DFT results

orthorhombic vanadium rhodium phosphide VRhP in No. 62 was studied in DFT-r2SCAN, where its magnetic moment equals 0.00 μB per atom.